Pd3 Rh3 V2 (Pmmm, #47) | r²SCAN | resistivity times mean free path along worst axis 11.4 ×10⁻¹⁶ Ω m² | spin polarisation of current 25 %
Mg6Au2Al (Immm) | r²SCAN | resistivity times mean free path along worst axis 29.3 ×10⁻¹⁶ Ω m²
B3 C4 Sc4 (Cmmm, #65) | r²SCAN | resistivity times mean free path along worst axis 42.0 ×10⁻¹⁶ Ω m²
S3 Sb1 Sc4 (P6$_3$/mmc, #194) | r²SCAN | resistivity times mean free path along worst axis 62.3 ×10⁻¹⁶ Ω m²
Ba2Pt4SnGe3 (P-4m2) | r²SCAN | resistivity times mean free path along worst axis 40.3 ×10⁻¹⁶ Ω m²
Au4 Ba3 In2 Zn2 (P$\bar{3}$m1, #164) | r²SCAN | resistivity times mean free path along worst axis 40.8 ×10⁻¹⁶ Ω m²
Ca3Ni2In7 (Cmmm) | r²SCAN | resistivity times mean free path along worst axis 31.5 ×10⁻¹⁶ Ω m²
Al1 Mn3 Pt12 (P4/mmm, #123) | r²SCAN | resistivity times mean free path along worst axis 12.3 ×10⁻¹⁶ Ω m² | spin polarisation of current 12 %